First-principles data

We ran MACE-MPA-0 (machine-learned potential) on the (100) surface plane of NiCo2Si6 in I4/mmm, tetragonal (5.7 Å film) and found that its surface formation energy is 1.48 J/m^2.